Simulation summary

When electrons in vacancy-ordered double perovskite cesium tellurium bromide is calculated with HSE06 + spin-orbit coupling, the Seebeck coefficient at 600 K and a carrier concentration of 1e+18 cm⁻³ is -600 μV/K, the Seebeck coefficient at 600 K and a carrier concentration of 1e+19 cm⁻³ is -402 μV/K, the Seebeck coefficient at 600 K and a carrier concentration of 1e+20 cm⁻³ is -212 μV/K and the Seebeck coefficient at 600 K and a carrier concentration of 1e+21 cm⁻³ is -61 μV/K.

We ran r²SCAN + spin-orbit coupling on electrons in Rb2KInF6 in I4/m and found that its Seebeck coefficient at 600 K and a carrier concentration of 1e+18 cm⁻³ is -511 μV/K, its Seebeck coefficient at 600 K and a carrier concentration of 1e+19 cm⁻³ is -315 μV/K and its Seebeck coefficient at 600 K and a carrier concentration of 1e+20 cm⁻³ is -137 μV/K.